First-principles data

Task: estimate the hybrid DFT (HSE06) result for an O vacancy with one H 2.4 Å away (charge 0; as H on metal; the missing O was bonded to 1 In and 2 Ga; the metals nearest to the vacant site are In at 1.8 Å, In at 2.4 Å, Ga at 2.6 Å, Zn at 3.0 Å and Ga at 3.5 Å) in non-crystalline In–Ga–Zn oxide with [In]:[Ga]:[Zn] = 2:1:1 (remark: not checked against measurements; a learned potential made the glass).
Answer: E(q) − [E(q+1) + E(q−1)]/2 (positive means charge state q is never stable) 1.95 eV